Crystal, System, Method, Remark, Result
the gas-phase reaction ScCl2(NEt2) → ScCl2 + NEt2, -, a collision-limit estimate on r2SCAN-D4//PBE0-D3(BJ), not checked against measurements, "upper-bound log10 k(p→∞) at 200 °C, with k in s⁻¹ -20.0; upper-bound log10 k(p→∞) at 300 °C, with k in s⁻¹ -13.1; upper-bound log10 k(p→∞) at 400 °C, with k in s⁻¹ -8.3"
atomic H adsorbed on Rh(111) precovered with 1.3 (Cp) per nm², 1.57 nm² cell, rev-vdW-DF2, -, net Bader charge of the adsorbate -0.18 e; work function shift upon adsorption 0.00 eV; highest adsorbate normal-mode frequency (harmonic approximation) 1091 cm⁻¹